Crystal, Space group, Method, Result
cubic SnCdLi2, No. 216, DFT-r2SCAN, shortest Li–Cd distance 2.93 Å; shortest Li–Sn distance 2.93 Å
tetragonal Ga3RhNi12, No. 123, DFT-r2SCAN, shortest Ni–Ga distance 2.49 Å; distance between nearest nickel atoms 2.50 Å; shortest Ni–Rh distance 2.51 Å
RbVPS5, C2/m, r2SCAN+rVV10, shortest P–S distance 1.96 Å; shortest V–S distance 2.22 Å; shortest Rb–S distance 3.32 Å
hexagonal NiTi2Sb2, No. 194, DFT-r2SCAN, shortest Ni–Sb distance 2.43 Å; shortest Ti–Sb distance 2.81 Å
La2Ag4Al5, Immm, DFT-r2SCAN, shortest Ag–Al distance 2.67 Å; shortest La–Ag distance 3.18 Å
tetragonal Al5Y4Sr, No. 123, DFT-r2SCAN, shortest Y–Al distance 3.10 Å; shortest Sr–Al distance 3.39 Å
monoclinic La3CaC, No. 14, DFT-r2SCAN, shortest La–C distance 2.47 Å; distance between nearest calcium atoms 3.84 Å
orthorhombic Ga2RaSe4, No. 66, r2SCAN+rVV10, shortest Ga–Se distance 2.40 Å; shortest Ra–Se distance 3.44 Å
orthorhombic Sn3InMg2, No. 65, DFT-r2SCAN, shortest In–Sn distance 3.11 Å; shortest Mg–Sn distance 3.12 Å
triclinic C14H18Cl2N2Pd, No. 2, r2SCAN+rVV10, shortest H–C distance 1.08 Å; shortest N–C distance 1.34 Å; shortest N–Pd distance 2.02 Å; shortest Pd–Cl distance 2.32 Å
tetragonal ordered Pd3Sn0.75Ge0.25, No. 123, DFT-r2SCAN, shortest Pd–Ge distance 2.74 Å; distance between nearest palladium atoms 2.74 Å; shortest Pd–Sn distance 2.81 Å
Ag2AuPS4, Fmm2, DFT-r2SCAN, shortest P–S distance 2.01 Å; shortest Au–S distance 2.32 Å; shortest Ag–S distance 2.54 Å
hexagonal Ca3Si4, No. 176, DFT-r2SCAN, distance between nearest silicon atoms 2.38 Å; shortest Ca–Si distance 2.86 Å
beta-Zr, Im-3m, DFT-r2SCAN, distance between nearest zirconium atoms 3.10 Å
rhombohedral Au2PdRhBa6, No. 146, DFT-r2SCAN, shortest Ba–Rh distance 3.06 Å; shortest Ba–Pd distance 3.23 Å; shortest Ba–Au distance 3.29 Å
NaTl5Br6, C2/m, r2SCAN+rVV10, shortest Na–Br distance 2.97 Å; shortest Tl–Br distance 3.23 Å
tetragonal WK2OCl5, No. 107, r2SCAN+U+rVV10, shortest W–O distance 1.71 Å; shortest W–Cl distance 2.40 Å; shortest K–Cl distance 3.36 Å
hexagonal BiBa2Li2P, No. 187, r2SCAN+rVV10, shortest Li–Bi distance 2.74 Å; shortest Li–P distance 2.74 Å; shortest Li–Ba distance 3.45 Å
tetragonal AlHg2LiS4, No. 82, DFT-r2SCAN, shortest Al–S distance 2.26 Å; shortest Li–S distance 2.41 Å; shortest Hg–S distance 2.56 Å
tetragonal AlZn3Ag4, No. 139, DFT-r2SCAN, shortest Ag–Zn distance 2.76 Å; shortest Ag–Al distance 2.77 Å
tetragonal AuPt2Pd9, No. 123, DFT-r2SCAN, distance between nearest palladium atoms 2.76 Å; shortest Pd–Pt distance 2.76 Å; shortest Pd–Au distance 2.78 Å
LaAu2ZnGa, I-4m2, DFT-r2SCAN, shortest Au–Ga distance 2.59 Å; shortest Au–Zn distance 2.59 Å; shortest La–Au distance 3.37 Å
Ba3Bi, P21/m, r2SCAN+rVV10, shortest Ba–Bi distance 3.50 Å
BaCa3Mg2, P4/mmm, DFT-r2SCAN, shortest Ca–Mg distance 3.45 Å; distance between nearest barium atoms 4.02 Å
rhombohedral PmKO2, No. 166, DFT-r2SCAN, shortest Pm–O distance 2.39 Å; shortest K–O distance 2.83 Å
tetragonal Ra2TeSe2, No. 139, r2SCAN+rVV10, shortest Te–Se distance 2.86 Å; shortest Ra–Se distance 3.33 Å
monoclinic RhNiTe4, No. 10, r2SCAN+rVV10, shortest Ni–Te distance 2.57 Å; shortest Rh–Te distance 2.63 Å
monoclinic C4H10O3S, No. 14, r2SCAN+rVV10, shortest H–O distance 0.98 Å; shortest C–H distance 1.09 Å; shortest O–S distance 1.53 Å
monoclinic copper(II) metaphosphate (CuP2O6), No. 15, r2SCAN+U, shortest P–O distance 1.49 Å; shortest Cu–O distance 1.91 Å
monoclinic In3PtBa3, No. 12, DFT-r2SCAN, shortest Pt–In distance 2.79 Å; distance between nearest indium atoms 3.16 Å; shortest Ba–Pt distance 3.34 Å; shortest Ba–In distance 3.55 Å
Cs3Pb4Cl12, Im-3, r2SCAN+rVV10, shortest Pb–Cl distance 2.79 Å; shortest Cs–Cl distance 3.64 Å
triclinic C14H10ClN3O3S, No. 2, r2SCAN+rVV10, shortest H–N distance 1.02 Å; shortest C–H distance 1.08 Å; shortest C–O distance 1.22 Å; shortest O–N distance 1.23 Å; shortest C–N distance 1.34 Å; distance between nearest carbon atoms 1.38 Å